Simulation summary

ruthenium aluminide (RuAl) (space group Pm-3m), one B atom captured by the Ru monovacancy, B coordinated by 7 Ru and 1 Al, one Al displaced from its lattice site onto the Ru sublattice
functional: PBEsol on rescaled r2SCAN geometries
remark: not checked against measurements
binding energy of interstitial boron to the vacancy excluding ZPE (positive for attraction): 0.91 eV
E_b(B–vacancy) for interstitial B (positive = bound, incl. r²SCAN ZPE): 0.99 eV

RuSi (space group Pm-3m), B trapped at a vacancy of Si, B next to 4 Ru and 1 Si
functional: r²SCAN
remark: not checked against measurements
binding energy of interstitial boron to the vacancy excluding ZPE (positive for attraction): 1.41 eV
interstitial B–vacancy binding energy including zero-point energy (positive = attractive): 1.45 eV

titanium carbide (TiC) (space group Fm-3m), one B atom captured by the C monovacancy, B coordinated by 6 Ti
functional: r2SCAN+rVV10 on rescaled r2SCAN geometries
remark: not checked against measurements
binding energy of interstitial boron to the vacancy excluding ZPE (positive for attraction): 1.57 eV
E_b(B–vacancy) for interstitial B (positive = bound, incl. r²SCAN ZPE): 1.59 eV

rhodium silicide (RhSi) (space group Pnma), one B atom captured by the Si monovacancy, B with 6 Rh and 2 Si neighbors
functional: RPBE on rescaled r2SCAN geometries
remark: not checked against measurements
binding energy of interstitial boron to the vacancy excluding ZPE (positive for attraction): 2.18 eV
E_b(B–vacancy) for interstitial B (positive = bound, incl. r²SCAN ZPE): 2.21 eV